First-principles data

* a shorted capacitor of tetragonal (P42/nmc) Hf0.5Zr0.5O2 (100) between Pt(110) electrodes, 8 cation planes thick, ordered alloy, clamped to the polar phase's lattice, pseudocubic indices, fourfold axis in the plane along the polar phase's long axis, fcc Pt strained to fit the film, abrupt single-domain model, at the wider of its two interfaces: r2SCAN+rVV10 (remark: not checked against measurements; the electrode is strained by up to 5.7%; an electrode reconstructed; the film reconstructed here) interfacial Zr–Pt contact density (Zr in the film, Pt in the electrode) 12.6 per nm², min. contact length (film Zr to electrode Pt) 2.81 angstrom, interatomic distance averaged over Zr(film)···Pt(electrode) contacts 3.17 angstrom
* silicon-rich hydrogenated amorphous silicon nitride (SiN:H) with 13% H (modelled as Si52N56H16), reaction Si-H + NH3 → Si-NH2 + H2 of one molecule with one Si-H bond, lowest found in a search over such bonds: r2SCAN+rVV10 (remark: this method missed its lab check on reaction energies; the glass is a bond-switching model) reaction energy ΔE (from the isolated molecule and bare glass, byproduct released as gas, negative if favorable) -0.86 eV